HSE06 gives an O atom (bonded to 3 Zr at 2.06 to 2.35 Å; 2.5 Å from the defect's centre; 3.8 Å into the amorphous Hf0.5Zr0.5O2 from the SiO2/Hf0.5Zr0.5O2 interface nearest the channel's lower face) at an O vacancy (charge +2; 2.8 Å into the amorphous Hf0.5Zr0.5O2 from the SiO2/Hf0.5Zr0.5O2 interface nearest the channel's lower face) in a stack of Hf0.5Zr0.5O2 on SiO2/Si(001) (remark: one small model of the interface; atoms move off their sites; the defect has rebonded away from its first site) a ground-state IAO charge of O of -0.82 e.
HSE06 gives an added O atom (bonded to 1 Si at 1.61 Å and 1 Al at 1.75 Å with an angle of 133°; 0.4 Å into the amorphous SiO2 from the interface) at interstitial O (charge 0; 0.4 Å into the amorphous SiO2 from the interface) in a stack of amorphous Al2O3 on amorphous SiO2 (remark: one small model of the interface; includes a wider rearrangement of the stack; atoms move off their sites; a lower structure may be missing) a ground-state IAO charge of O of -0.93 e.
HSE06 gives an O atom (bonded to 1 H at 1.02 Å and 1 Si at 1.58 Å with an angle of 109°; bonded to the added H; 1.3 Å into the amorphous SiO2 from the interface at the C face (000-1) of 4H-SiC) at interstitial H (charge -1; 0.5 Å into the amorphous SiO2 from the interface at the C face (000-1) of 4H-SiC) in a stack of nitrided SiO2 on the polar faces of 4H-SiC (remark: one small model of the interface; its carriers may lie in a trap of the stack's own; the H stays a proton, with its electrons on the stack's own atoms) a ground-state IAO charge of O of -0.89 e.
HSE06 gives an O atom (bonded to 1 Hf at 2.07 Å and 3 In at 2.15 to 2.41 Å; bonded to the added Hf; 2.4 Å into the bixbyite In2O3 from the interface) at Hf on In's site with added H (charge +2; 3.6 Å into the bixbyite In2O3 from the interface) in a stack of amorphous Al2O3 on cubic bixbyite In2O3(001) (remark: one small model of the interface) a ground-state IAO charge of O of -0.80 e.
HSE06 gives an added O atom (bonded to 1 O at 1.46 Å and 1 In at 2.21 Å with an angle of 104°; 3.2 Å into the amorphous InGaZnO4 from the interface) at interstitial O (charge 0; 3.2 Å into the amorphous InGaZnO4 from the interface) in a stack of bilayer of a-SiO2 on top of a-InGaZnO4 (remark: one small model of the interface; includes a wider rearrangement of the stack) a ground-state IAO charge of O of -0.50 e.
HSE06 predicts that an O atom (bonded to 3 Al at 1.84 to 1.95 Å; 2.7 Å from the defect's centre; 3.2 Å into the amorphous Al2O3 from the interface at the Ga face (0001) of GaN) at an O vacancy (charge +2; 1.1 Å into the amorphous Al2O3 from the interface at the Ga face (0001) of GaN) in a stack of GaN(0001)–Al2O3 interface structure (remark: one small model of the interface; the glass has partly ordered; includes a wider rearrangement of the stack) has a ground-state IAO charge of O of -0.88 e.
HSE06 predicts that an O atom (bonded to 2 Si at 1.61 Å with an angle of 148°; 3.3 Å from the defect's centre; 0.8 Å into the amorphous SiO2 from the interface) at a Si dangling bond (backed by two Si and one Ge, a model of the Pb1 centre) (charge 0; spin moment 1 μB; 1.0 Å into the Si0.5Ge0.5 from the interface) in a stack of SiO2 on Si0.5Ge0.5(001) strained to Si (remark: one small model of the interface; the alloy is an ordered stand-in) has a ground-state IAO charge of O of -0.91 e.
HSE06 predicts that an O atom (bonded to 3 Hf at 2.05 to 2.21 Å; 3.1 Å from the defect's centre; 3.4 Å into the amorphous HfO2 from the interface) at an O vacancy with added 2 F (charge 0; 1.4 Å into the amorphous HfO2 from the interface) in a stack of amorphous HfO2 on amorphous InGa3Zn2O8 (remark: one small model of the interface; includes a wider rearrangement of the stack) has a ground-state IAO charge of O of -0.78 e.